Simulation summary

Mg2BeHgZn2Te4S2 (space group P1) was studied in DFT-PBEsol, where its polycrystalline longitudinal sound velocity equals 3.920 km/s, its transverse elastic wave velocity in the polycrystal equals 2.015 km/s and its ΘD (elastic) equals 226.8 K. Within DFT-PBEsol, TaNb3Au6 (space group Amm2, orthorhombic) is found to have a polycrystalline longitudinal sound velocity of 4.146 km/s, a transverse elastic wave velocity in the polycrystal of 1.944 km/s and a ΘD (elastic) of 253.3 K. Within DFT-PBEsol, Ba3SrMg2P4 (space group Cm) is found to have a polycrystalline longitudinal sound velocity of 4.470 km/s, a transverse elastic wave velocity in the polycrystal of 2.595 km/s and a ΘD (elastic) of 280.2 K. Be3HgS2Se2 (space group Fmm2, orthorhombic) was studied in optPBE-vdW, where its polycrystalline longitudinal sound velocity equals 4.962 km/s, its transverse elastic wave velocity in the polycrystal equals 2.784 km/s and its ΘD (elastic) equals 347.1 K. SrMgIn2 (space group Fm-3m) was studied in DFT-PBEsol, where its polycrystalline longitudinal sound velocity equals 3.250 km/s, its transverse elastic wave velocity in the polycrystal equals 1.648 km/s and its ΘD (elastic) equals 184.2 K. La2LuZr3Ga4 (space group C222, orthorhombic) was studied in DFT-PBEsol, where its polycrystalline longitudinal sound velocity equals 4.151 km/s, its transverse elastic wave velocity in the polycrystal equals 2.172 km/s and its ΘD (elastic) equals 253.0 K. Within SevenNet-l3i5 (machine-learned potential), Zr6AgGa (space group Pm-3, cubic) is found to have a polycrystalline longitudinal sound velocity of 4.207 km/s, a transverse elastic wave velocity in the polycrystal of 1.873 km/s and a ΘD (elastic) of 226.9 K. Within PET-OMat-S (machine-learned potential), TiRuFeGe (space group F-43m) is found to have a polycrystalline longitudinal sound velocity of 6.453 km/s, a transverse elastic wave velocity in the polycrystal of 3.563 km/s and a ΘD (elastic) of 500.4 K.